Simulation summary

Formula & Symmetry & System & Theory & Remark & Result \\
\hline
4H-SiC & P6$_{3}$mc, #186 & ruthenium replacing silicon (RuSi), 4H polytype, charge -1, spin 1/2, on the hexagonal site of Si, about Cs symmetry, nucleus: Ru with 4 C at 2.00 to 2.07 Å, part of the defect and with the most spin & HSE06 & transition-metal guests' couplings missed their lab check; the orbital term is left out, and may be large & principal ¹⁰¹Ru hyperfine value (smallest in size) -35.1 MHz; principal ¹⁰¹Ru hyperfine value (middle in size) 48.0 MHz; principal ¹⁰¹Ru hyperfine value (largest in size) 59.4 MHz; core-polarization part of the isotropic ¹⁰¹Ru hyperfine coupling 10.1 MHz \\
amorphous SiOCN with 11% H (modelled as Si40O40N18C10H14) & - & reaction Si-N + CH3OH → Si-OCH3 + H-N of one molecule with one Si-N bond, lowest found in a search over such bonds & r2SCAN+rVV10 & barely checked against measurements; the glass is a bond-switching model; probably about 0.2 eV too low, to judge by coupled cluster on molecules; the attacked bond doesn't fully break & transition-state energy (relative to the free gas and the empty glass) 0.04 eV \\
Mg_5 cluster adsorbed on Ir(111) & - & lowest total energy among the structures sampled, no cluster-surface reaction & RPBE & the same calculation in r2SCAN+rVV10 missed its lab check & binding energy per atom against isolated adatoms (positive if bound) -0.08 eV; energy to detach one atom as an isolated adatom -0.09 eV; energy per atom relative to the bulk metal -0.77 eV; binding energy per atom against free atoms (positive if bound) 2.11 eV; energy to split into adsorbed clusters of 3 and 2 atoms -0.15 eV \\
O-vacancy defect in a-In-Ga-Zn-O of metal composition In:Ga:Zn = 1:1:2 (atomic) & - & - & r2SCAN + transition-state theory & a learned potential made the glass; not checked against measurements & standard deviation over samples of the activation energy of the defect's diffusivity (charge +2, 100 to 400 °C) 0.12 eV \\
GaAlSb2 & P-4m2 & Ge on Ga's site, an ordered alloy & DD-RSH-CAM & this method missed its lab check & highest stable charge 1 e; lowest stable charge 0.00 e \\
short-circuited Ru(0001)/Hf$_{0.5}$Zr$_{0.5}$O$_{2}$(111)/Ru(0001) capacitor with a polar Pca2_1 film & - & 6 cation planes thick, ordered alloy, hcp Ru strained to fit the film, single domain, polarization counted from cubic fluorite, with Ga in place of all the outermost cations and 1/2 O removed for each outermost cation at its top interface, at the top electrode & r2SCAN+rVV10 & this method missed its lab check; an interface reacted; includes any change in the interface's bonding & change in the electron barrier on polarization switching (pointing away from the electrode minus toward it) -0.49 eV; effective screening length -0.061 Å \\
GaN & - & magnesium–vacancy defect pair (MgGa–VGa), spin-polarized, total moment 2 μB at charge state +2 and 1 μB at charge state +1 & DD-r2SCAN & the same atoms are lower as another defect; such values missed their lab check & vertical emission energy if radiative (electron capture at charge +2) 2.22 eV; vertical photoionization energy (electron release from charge +1) 3.61 eV; vertical emission energy if radiative (hole capture at charge +1) 0.08 eV; vertical photoionization energy (hole release from charge +2) 1.47 eV \\
monoclinic ZrO2 & P21/c & La on Zr's site next to Ti on Zr's site, charge -2, spin 1/2, about C1 symmetry & PBEsol on HSE06 geometries & - & net spin on all the La atoms 0.00 electrons; net spin on all the O atoms 0.12 electrons; net spin on all the Ti atoms 0.76 electrons; net spin on all the Zr atoms 0.12 electrons \\
glassy ZrSiO$_{4}$ & - & reaction Zr-O + NH3 → Zr-NH2 + H-O of one molecule with one Zr-O bond, one bond chosen as representative, 1.99 Å long, coordination 6 O at the attacked Zr and 3 Zr at the leaving O, angles to the bond at that O 107° and 119° & transition-state theory on r2SCAN+rVV10 & not checked against measurements; a learned potential made the glass; other bonds change too; may be several orders of magnitude too high; the search is unsure in glasses with a metal; the attacked bond doesn't fully break; no tunnelling or back reaction & log10 of the rate constant in s⁻¹ (once the molecule is beside the bond, 25 °C) -14.5; log10 of the rate per bond in s⁻¹ (in equilibrium with the gas at 1 bar, 25 °C) -27.2 \\
a-InGaO (In:Ga = 1:5) & - & O atom (bonded to 4 Ga; 3.13 Å from the defect) at an O vacancy holding two H (charge +2; as one H on metal and a hydroxyl; the missing O was bonded to 3 Ga; nearest metals Ga at 1.9 Å, Ga at 1.9 Å, Ga at 3.1 Å, Ga at 3.8 Å and Ga at 3.9 Å) & r²SCAN & not checked against measurements; a learned potential made the glass; without the cell's charged background, about 0.2 eV higher per unit of positive charge; with the core hole its sign may differ & initial-state O 1s binding-energy shift (relative to its element's mean in the defect-free film) 0.33 eV; initial-state O 1s binding-energy shift (relative to the same atom without the defect) 0.39 eV \\
bare CoSi2(111), ending in a Si-Co-Si trilayer & - & I atom (in I3Ti; bonded to Ti, and to Co of the surface) of reacted TiI4 (split into I3Ti (on Co and Si) and I (on Co and Si)), coverage 0.91 per nm² & r2SCAN ΔSCF on r2SCAN+rVV10 geometries & its lab check passed, but had no case like this; other products may be lower & core-level I 3d5/2 binding energy (from the Fermi level, calibrated to one measured line) 619.62 eV \\
wurtzite AlN & P63mc & Ti on Al's site next to interstitial H, net spin 0 μB at charge 0 and 1 μB at charge -1 & r²SCAN & this method missed its lab check & transition level above valence band (0/-1) 3.82 eV; transition level below conduction band (0/-1) 1.09 eV \\
the aqueous equilibrium [Cu(C3H4N2)2]⁺ + C3H4N2 ⇌ [Cu(C3H4N2)3]⁺ & - & ligand, in any protonation state: imidazole & ωB97M-V/C-PCM//B3LYP-D4 with no outer waters & the same calculation in ωB97M-V/SMD missed its lab check & log10 of the binding constant at 25 °C -0.5 \\
bilayer of α-In2Se3-type Al2Se3 (fourfold side down) sliding from AbBcA BcCaB to AbBcA CaAbC stacking & - & stacking listed bottom to top, anions in uppercase & optB86b-vdW & not checked against measurements; rough, as the gap is nearly or fully closed; sensitive to the choice of valence shells & interlayer binding energy (in AbBcA BcCaB stacking) 19.86 meV/Å²; peak interlayer shear stress (out of AbBcA BcCaB stacking) 320 MPa \\
Co adatom on Re(0001) & - & - & transition-state theory on RPBE with r2SCAN+rVV10's prefactor & the same calculation in r2SCAN+rVV10 missed its lab check on barriers & rate per path of hopping in the easiest direction (25 °C) 1.3e+08 s⁻¹; rate per path of hopping in the easiest direction (100 °C) 9.5e+08 s⁻¹; rate per path of hopping in the easiest direction (250 °C) 9.6e+09 s⁻¹; rate per path of hopping in the easiest direction (400 °C) 3.4e+10 s⁻¹ \\
hydroxylated β-Ga$_{2}$O$_{3}$(010) with 5.8 terminal and 5.8 bridging OH/nm² & - & reaction O-H* + In(acac)3 → O-In(acac)2* + Hacac (first ligand exchange), 1.37 nm² supercell & r2SCAN+rVV10 & a bond of the adsorbed molecule has already changed & zero-point correction to the adsorption energy before reaction 0.02 eV \\
bulk CuCl & F-43m & etch reaction CuCl(s) + DME(g) → CuCl(DME)(g) (DME = 1,2-dimethoxyethane) & RPBE//r2SCAN+rVV10 & only r2SCAN+rVV10 has a lab check's verdict & overall reaction energy per atom removed 0.37 eV \\
an N dangling bond (backed by two Si) with S in place of the N near the interface of SiO2 on Si3N4 & - & 4.4 Å into the amorphous Si3N4 from interface 1 & HSE06 & one site in one model & net spin moment (charge state +1) 1 μB; length of the S atom's shortest bond, to Si (charge state +1) 2.105 Å; intrinsic atomic orbital (IAO) charge of the S atom (charge state +1) -0.27 e; largest Hirshfeld spin of one atom, on S (charge state +1) 0.71 μB \\
N_O near the a-Al$_{2}$O$_{3}$/a-InGaZnO$_{4}$ interface & - & interface 2, depth 1.4 Å into a-Al$_{2}$O$_{3}$, 3 aluminum neighbors & HSE06 & one site in one model; a metastable level; includes a wider rearrangement of the stack; not converged with the cell's size; this method missed its lab check & transition level above valence band of amorphous InGaZnO4 (+3/+2) 1.91 eV; transition level below conduction band of amorphous InGaZnO4 (+3/+2) 0.71 eV; transition level above valence band of amorphous Al2O3 (+3/+2) 1.73 eV; transition level below conduction band of amorphous Al2O3 (+3/+2) 3.71 eV \\
InGaZnO4 (R3m) with Sc on 11.1% of the Zn sites (1.4×10²¹ cm⁻³) & - & crystal with Ga and Zn in separate layers, periodic array of neutral dopants, at the undoped r2SCAN lattice, no spin-orbit coupling & r²SCAN & the same calculation in HSE06 missed its lab check & optical effective mass along c (undoped host with as many electrons in rigid bands) 0.519 m_e; optical effective mass perpendicular to c (undoped host with as many electrons in rigid bands) 0.444 m_e \\
missing O atom with H added near the Al$_{2}$O$_{3}$/4H-SiC(0001) interface & - & 0.8 Å into a-Al$_{2}$O$_{3}$ from interface 1 (a-Al$_{2}$O$_{3}$ on Si-face (0001) 4H-SiC) & r²SCAN & one site in one model; a metastable level in HSE06; the passivant doesn't stay bonded at the defect; the same calculation in HSE06 missed its lab check & transition level above valence band of 4H-SiC (+3/+2) 0.36 eV \\
bare Co(0001) & - & ordered monolayer of the phosphonic acid C18H39O3P (R-PO(OH)2 → RPO3* + H2, R = octadecyl), 3.81 molecules per nm², 1 per cell & rev-vdW-DF2 & not checked against measurements & reaction energy per molecule (from the uncoated surface and the gas, negative if favourable) -2.32 eV; reaction energy per area (from the uncoated surface and the gas, negative if favourable) -8.8 eV/nm²; work function of the uncoated surface 5.23 eV \\
α-cristobalite SiO2(101) with 4.9 single silanols per nm² & - & band of the skeletal bend at Zr bonded to three N and two O (mixed with the torsion of CH3 bonded to N; skeletal bend at N bonded to two C and Zr; one mode per cell) at the reacting site after the step Hf-O-H* + Zr(NMe2)4 → Hf-O-Zr(NMe2)3* + HNMe2 (earlier: HfCl4 binds at O-H and loses Cl as HCl, then H2O replaces the grafted group's Cl with OH, releasing HCl (three times)), 1.6 nm² cell & r2SCAN+rVV10 & such values missed their lab check in r2SCAN+rVV10; the product may have lower forms; less sure, as it couples to atoms that were held & harmonic wavenumber 318 cm-1; harmonic wavenumber with D in place of H 276 cm-1 \\
Be-doped BAs (F-43m, 3.12% of B sites substituted, 1.1×10²¹ cm⁻³) & - & ordered neutral dopants, r2SCAN lattice parameters of the pristine host, site symmetry -43m & r²SCAN & not checked against measurements & mean nearest-neighbor distance of Be 2.131 Å; displacement of Be from the lattice site 0.00 Å; mean nearest-neighbor distance of the replaced atom in the undoped host 2.072 Å \\